DFT results

When a freestanding HfO<sub>2</sub> membrane with (111) faces and 5 cation layers, derived from the monoclinic P21/c polymorph (NH<sub>3</sub> coverage of 3 per 49 Å² on each side) is calculated with r²SCAN+rVV10 (remark: not checked against measurements), the surface energy per unit area (mean of both faces, relative to the crystal and free NH3 at 0 K) is 0.52 J/m², the relative energy ΔE taking the bulk m-phase (P21/c) and isolated NH<sub>3</sub> at 0 K as zero is 157.3 meV per cation and the ΔE per adsorbed NH<sub>3</sub> with respect to the clean film (negative when adsorption is favored) is -1.225 eV.

We ran ωB97X-D3(BJ) on the addition channel of the gas-phase OsO<sub>4</sub> + BH<sub>3</sub> reaction leading to OsH(O)<sub>3</sub>(BH<sub>2</sub>O) and found that its B···H separation in the product after cleavage of this bond is 2.46 Å, its BO_Mayer(B–H) of the broken bond in the product is 0.02, its Os-H distance in the product (new bond) is 1.63 Å, its MBO of the newly formed Os–H bond in the product is 0.87, its B-O distance in the product (new bond) is 1.34 Å and its MBO of the newly formed B–O bond in the product is 1.26.

We ran LAK on r²SCAN geometries on an O atom (bonded to 3 In at 2.07 to 2.14 Å) in amorphous mixed oxide of indium, gallium and zinc in the atomic proportions 3:1:2 (undefected host, quenched structure no. 1) (remark: such values missed their lab check; a learned potential made the glass) and found that its ¹⁷O quadrupole coupling constant (C_Q) is 4.61 MHz.

When interstitial N in diamond cubic Si (Fd-3m) (net spin 1 μB at charge 0 and 0 μB at charge -1, in a metastable form at charge -1) is calculated with r²SCAN (remark: one charge would lose its carrier to a band; such energies were too low in their lab check), the vertical absorption energy for exciting an electron from the defect at charge -1 to the conduction band is 0.15 eV and the vertical emission energy for radiative hole capture at charge state -1 is 0.63 eV.

When cyclo[C(CCH<sub>3</sub>)CCHCHCH]* ⟶ cyclo[C(CCH<sub>2</sub>)CCHCHCH]* + H* on NiSi<sub>2</sub>(111) with Si termination is calculated with harmonic transition-state theory on optB88-vdW//rev-vdW-DF2 (remark: the same calculation in rev-vdW-DF2 missed its lab check on barriers), the log10 of the forward rate coefficient in s⁻¹ at 200 °C is 1.1, the log10 of the forward rate coefficient in s⁻¹ at 300 °C is 3.1, the log10 of the forward rate coefficient in s⁻¹ at 400 °C is 4.5 and the common logarithm of the rate constant of the back reaction in s⁻¹ per site, at 300 °C and unit coverages is 6.3.

We ran rev-vdW-DF2 on the reaction Al(iPr-amd)I* → Al(iPr-amd)* + I* on Al-terminated θ-CuAl2(001) (iPr-amd: N,N'-diisopropylacetamidinate) (remark: this method puts whole depositions too far uphill) and found that its reaction energy E<sub>rxn</sub>, non-interacting separate adsorbates is 0.20 eV.

When a C atom (in C10H24MoN3; bonded to 3 H and C; one of 6 alike) of the adsorbed product of the step N-H* + Mo(NtBu)2(NMe2)2 → N-Mo(NtBu)2(NMe2)* + HNMe2 on β-Si3N4(0001) with 6.0 NH2 and 6.0 NH per nm² (coverage 0.67 per nm²) is calculated with HSE06 ΔSCF on r²SCAN+rVV10 geometries (remark: its lab check passed, but had no case like this; the product may have lower forms), the C 1s XPS binding energy referred to the vacuum level of the surface before adsorption and calibrated to a single measured peak is 289.18 eV.

When the gas-phase dissociative ionization e⁻ + SiHMe2 → SiHMe⁺ + CH3 + 2 e⁻ is calculated with B2GP-PLYP-D3(BJ)//ωB97X-D3(BJ) (remark: not checked against measurements), the 0 K thermochemical threshold energy is 10.93 eV.

We ran PBEsol + Boltzmann transport with a constant mean free path on BaPtSi (P2<sub>1</sub>3, cubic) (cell and coordinates from the r²SCAN meta-GGA) (remark: the same calculation in r2SCAN missed its lab check) and found that its n<sub>H</sub>(295 K) from the magnitude of the mean Hall coefficient is 0.452 ×10²² cm⁻³ and its ratio of Hall mobility to mean free path (in nm) at 295 K is 3.19 cm²/(V s).

When the reaction Ti(N(CH3)2)3Cp(g) + 2/3 Si3H8(g) → TiSi2(s) + 3 CH3NCH2(g) + 5/2 C2H4(g) + 5/3 H2(g) is calculated with CCSD(T) with measured sublimation enthalpies and rev-vdW-DF2's formation energy of the solid, the Δ<sub>r</sub>H(298 K) is 3.06 eV.

When the (111) intrinsic stacking fault in ZnS (F-43m, cubic) (ε<sub>zz</sub> = +3% (z ∥ plane normal), enthalpy at the corresponding fixed σ<sub>zz</sub>, repeat distance 45 Å) is calculated with HSE06 on r²SCAN geometries (remark: not checked against measurements; a shift away from the gap comes only from the repetition), the theoretical narrowing of the energy gap E<sub>g</sub> is -0.003 eV, the ΔE<sub>v</sub> relative to the perfect crystal is 0.004 eV and the conduction band offset relative to the perfect crystal (positive upward) is 0.008 eV.

When the reaction Mo(C6H6)2* → Mo(cyclo[CCHCHCHCHCH])(C6H6)* + H* on Mo(110) precovered with 4.6 O per nm² (1.75 nm² of surface per periodic cell) is calculated with harmonic transition-state theory on optB88-vdW//rev-vdW-DF2 (remark: the same calculation in rev-vdW-DF2 missed its lab check on clean surfaces' barriers; may be too fast, as any rise to the separated fragments isn't counted), the log10 of the forward rate coefficient in s⁻¹ at 200 °C is 6.6, the log10 of the forward rate coefficient in s⁻¹ at 300 °C is 7.8 and the log10 of the forward rate coefficient in s⁻¹ at 400 °C is 8.6.

When a Cl atom (in ClH2OSi; bonded to Si) of the adsorbed product of the step O-SiHCl2* + H2O → O-SiHCl(OH)* + HCl (earlier: SiHCl3 binds at O-H and loses Cl as HCl) on α-cristobalite SiO<sub>2</sub>(101) surface with 4.9 single silanol groups per nm² (adsorption density 0.61 nm⁻²) is calculated with r²SCAN ΔSCF on r²SCAN+rVV10 geometries (remark: not checked against measurements; the product may have lower forms), the ΔBE(Cl 2p3/2) vs. Cl bonded to Si in SiHCl<sub>3</sub>(g) is -0.83 eV, the Cl 2p3/2 binding-energy shift excluding final-state relaxation, relative to Cl bound to Si in gaseous SiHCl<sub>3</sub> is -0.30 eV and the final-state term of ΔBE(Cl 2p3/2) vs. gas-phase SiHCl<sub>3</sub> (reference Cl bonded to Si) is -0.53 eV.

We ran B2GP-PLYP-D3(BJ)//ωB97X-D3(BJ) on gaseous [ZnCl2]2 (name: zinc dichloride dimer) (remark: not checked against measurements) and found that its adiabatic IE is 11.08 eV, its EA_v is 0.64 eV, its adiabatic EA with rearrangement of the anion is 1.87 eV and its vertical detachment energy of the rearranged negative ion is 3.61 eV.

We ran PBE0-D3(BJ)//ωB97X-D3(BJ) on the gas-phase dissociative electron attachment e⁻ + SiMe2(nPr) → SiMe2⁻ + nPr (remark: not checked against measurements) and found that its 0 K thermochemical threshold energy is 2.09 eV.

When a Si3≡Si• dangling bond near the Al<sub>2</sub>O<sub>3</sub>/Si(001) interface (0.9 Å into the Si from interface 1, the upper (001) face of Si against Al2O3, total charge 0, reaction: Si-H + H′2 → Si-H′ + HH′) is calculated with HISS (remark: one path at one site in one model; the same calculation in HSE06 missed its lab check), the energy of the initial state with respect to a lone neutral passivated site and a free H<sub>2</sub> molecule is 0.33 eV and the E<sub>FS</sub> relative to isolated neutral passivated site + H<sub>2</sub>(g) is 0.33 eV.